DFT results

ML WSe2 supported on Pt(111); r2SCAN+rVV10 with HSE06 band edges (remark: this method failed a lab check: a barrier's change between two contacts, against spectra); electron Schottky barrier: 1.19 eV; hole Schottky barrier: 0.560 eV
Pm-3m YMg(110) on F-43m CdTe(110); r2SCAN+rVV10 with HSE06 band edges (remark: this method failed a lab check: a barrier's change between two metals on one substrate); electron Schottky barrier: 0.0408 eV; hole Schottky barrier: 1.25 eV
fcc Pd(110)/monoclinic In2Ge2O7(110) contact; r2SCAN+rVV10 with HSE06 band edges (remark: this method failed a lab check: a barrier's change between two metals on one substrate); electron Schottky barrier: 0.583 eV; hole Schottky barrier: 3.29 eV
CuAu I, (110) facet; r²SCAN; work function: 4.88 eV